DFT results

Task: estimate the HISS result for O vacancy with added Se near the amorphous Al2O3/amorphous InGaZnO4 interface (a-InGaZnO4 side of interface 1, d = 0.2 Å) (remark: one site in one model; a lower structure may be missing; the passivant doesn't stay bonded at the defect; includes a wider rearrangement of the stack; an unsure charge correction; its depth differs with its charge; not checked against measurements).
Answer: binding energy (positive if bound) relative to a free Se atom (Fermi level at the VBM of amorphous InGaZnO4) 9.89 eV